Formula	Symmetry	Case	Theory	Typical d$_{NN}$(Pt–Pt) [Å]	Typical interatomic distance from platinum to the closest aluminum atom [Å]	Typical d$_{NN}$(Al–Al) [Å]
PtAl	P213	randomly placed Al atoms on Pt sites, 6.2 per 100 lattice sites, or 12% of the Pt sites	DFT-PBEsol	2.97	2.53	2.76